Calculated properties

Formula	System	Theory	Remark	Harmonic wavenumber (intensity-weighted mean) [cm-1]
a-SiO2 terminated by OH at an areal density of 4.1 nm⁻²	band of the Si-O stretch of OH bonded to Si (mixed with the motion of the slab's own bonds; 4 modes per cell) at the reacting site before the step O-H* + SiMe3(NC4H8) → O-SiMe2(NC4H8)* + CH4, supercell cross-section 1.5 nm²	rev-vdW-DF2	such values missed their lab check in r2SCAN+rVV10; one small patch, and a learned potential made the glass	945